Calculations on open-framework Si (Si24) (Cmcm) (-2.25% biaxial strain in the (001) plane) with spline MEAM (force field) yield a lowest optical phonon at the zone centre (negative if imaginary) of 60.41 cm⁻¹.
With DFT (PBE), we obtain for chalcopyrite AlLiTe$_2$ (on the lattice of LiGaTe2) a lowest optical phonon at the zone centre (negative if imaginary) of 50.59 cm⁻¹.
Calculations on TaGaO$_4$ (I4$_1$/amd) (on the lattice of AlTaO4) with DFT (PBEsol) yield a lowest optical phonon at the zone centre (negative if imaginary) of 49.22 cm⁻¹.
With DFT-LDA, we obtain for Al3V3N8 (P-6) a lowest optical phonon at the zone centre (negative if imaginary) of 81.34 cm⁻¹.
Calculations on ordered ZrSe$_{0.25}$Te$_{1.75}$ (P3m1) with rVV10 yield a lowest optical phonon at the zone centre (negative if imaginary) of 10.13 cm⁻¹.
With PET-OMat-S (machine-learned potential), we obtain for ordered Zn$_2$Sn$_{0.5}$Si$_{0.5}$O$_4$ (I$\bar{4}$) (-1.5% biaxial strain in the (110) plane) a lowest optical phonon at the zone centre (negative if imaginary) of 82.60 cm⁻¹.
With GFN1-xTB (tight binding), we obtain for WZrS$_4$ (P$\bar{6}$m2) (remark: doubtful: it relaxed to a cell whose proportions differ from the given one's by over 8%) a lowest optical phonon at the zone centre (negative if imaginary) of 23.72 cm⁻¹.
Calculations on BAlAsSb (P3m1) with DFT (PBE) yield a lowest optical phonon at the zone centre (negative if imaginary) of 71.46 cm⁻¹.
With EAM (force field), we obtain for W2Mo (P-3m1) (+1.5% biaxial strain in the (0001) plane) a lowest optical phonon at the zone centre (negative if imaginary) of 137.5 cm⁻¹.
With MACE-MPA-0 (machine-learned potential), we obtain for Sn$_4$Ru$_6$YLa (P6/mmm) a lowest optical phonon at the zone centre (negative if imaginary) of -82.33 cm⁻¹.
Calculations on marcasite-type RuAs2 (Pnnm) (+1.5% uniaxial strain along [010], other dimensions held) with WC yield a lowest optical phonon at the zone centre (negative if imaginary) of 126.2 cm⁻¹.
With PBEsol+D3(BJ), we obtain for trigonal Te (+2% biaxial strain in the (0001) plane, other dimensions held) a lowest optical phonon at the zone centre (negative if imaginary) of 77.26 cm⁻¹.
Calculations on ScMgKN$_2$ (P$\bar{4}$m2) with PET-OMAD-S+D3(BJ) (machine-learned potential) yield a lowest optical phonon at the zone centre (negative if imaginary) of 52.27 cm⁻¹.
With DFT-LDA, we obtain for CaHfNi2C2 (P-4m2) a lowest optical phonon at the zone centre (negative if imaginary) of 136.4 cm⁻¹.
Calculations on CuPt-ordered In$_{0.5}$Ga$_{0.5}$P (R3m) (+1.5% uniaxial strain along [0001], other dimensions held) with GFN1-xTB (tight binding) yield a lowest optical phonon at the zone centre (negative if imaginary) of 56.73 cm⁻¹.
With PET-OMat-S (machine-learned potential), we obtain for ordered PdGe$_{0.5}$Si$_{0.5}$ (P2$_1$/m) a lowest optical phonon at the zone centre (negative if imaginary) of 83.82 cm⁻¹.
Calculations on PbSi$_4$C$_5$ (R3m) with DFT (PBE) yield a lowest optical phonon at the zone centre (negative if imaginary) of 76.37 cm⁻¹.
With DFT (PBEsol), we obtain for Al$_2$YScN$_4$ (P2/m) a lowest optical phonon at the zone centre (negative if imaginary) of 120.9 cm⁻¹.
Calculations on Zn$_2$HgSeTe$_2$ (P3m1) with DFT (PBEsol) yield a lowest optical phonon at the zone centre (negative if imaginary) of 24.38 cm⁻¹.
Calculations on anatase (TiO$_2$) (+2% biaxial strain in the (001) plane) with DFT (PBEsol) yield a lowest optical phonon at the zone centre (negative if imaginary) of 97.52 cm⁻¹, a mean electronic relative permittivity of 6.785, a long-wavelength refractive index (mean over directions) of 2.605 and a birefringence (extraordinary less ordinary index) of -0.091. In experiments on unstrained TiO2 (anatase, I41/amd), the electronic permittivity is 6.25 (at 600 nm), the refractive index is 2.55 (powder) and the size of the birefringence is 0.073 (at 589 nm).
Calculations on BaTiO3 (Amm2) with DFT (PBEsol) yield a lowest optical phonon at the zone centre (negative if imaginary) of -77.76 cm⁻¹, a mean electronic relative permittivity of 6.025 and a long-wavelength refractive index (mean over directions) of 2.455. Experiment gives BaTiO3 (Amm2) a refractive index of 2.395 (orthorhombic, at 589 nm, least principal value). Experiment gives BaTiO3 (P4mm) an electronic permittivity of 5.4.
Calculations on γ-AlH$_3$ (-1% uniaxial strain along [100]) with DFT (PBEsol) yield a lowest optical phonon at the zone centre (negative if imaginary) of 112.2 cm⁻¹ and a mean electronic relative permittivity of 4.248.
Calculations on HfAl$_2$PbO$_6$ (P4/mmm) with DFT (PBE) yield a lowest optical phonon at the zone centre (negative if imaginary) of -213.4 cm⁻¹.
With DFT (PBE), we obtain for ordered Cd$_{0.5}$Hg$_{0.25}$Zn$_{0.25}$Te (P3m1) a lowest optical phonon at the zone centre (negative if imaginary) of 18.98 cm⁻¹.
With PET-OMat-S (machine-learned potential), we obtain for MoZrLi$_2$O$_6$ (R3) a lowest optical phonon at the zone centre (negative if imaginary) of 145.3 cm⁻¹.
Calculations on Al$_7$Ni$_5$Co$_2$ (P2/m) with MEAM (force field) yield a lowest optical phonon at the zone centre (negative if imaginary) of 110.9 cm⁻¹.
With DFT-LDA, we obtain for ordered CdSe$_{0.5}$Te$_{0.5}$ (P3m1) (-1.5% biaxial strain in the (11-20) plane) a lowest optical phonon at the zone centre (negative if imaginary) of 26.98 cm⁻¹.
With SevenNet-0 (machine-learned potential), we obtain for ordered Si$_{0.5}$Ge$_{0.5}$O$_2$ (Cmmm) a lowest optical phonon at the zone centre (negative if imaginary) of 200.9 cm⁻¹.
Calculations on Ta$_2$ScCs$_2$O$_8$ (P4/mmm) with SevenNet-0 (machine-learned potential) yield a lowest optical phonon at the zone centre (negative if imaginary) of -257.4 cm⁻¹.
Calculations on ordered Mg$_{0.5}$Zn$_{0.5}$O (R$\bar{3}$m) with DFT (PBE) yield a lowest optical phonon at the zone centre (negative if imaginary) of 151.2 cm⁻¹ and a mean electronic relative permittivity of 4.066.
Calculations on Bi$_5$SbTe$_6$ (P3m1) with GFN1-xTB (tight binding) yield a lowest optical phonon at the zone centre (negative if imaginary) of 15.18 cm⁻¹.
With PET-MAD-S 1.6 (machine-learned potential), we obtain for V$_2$TiNbSi$_4$ (Pmmm) a lowest optical phonon at the zone centre (negative if imaginary) of 56.45 cm⁻¹.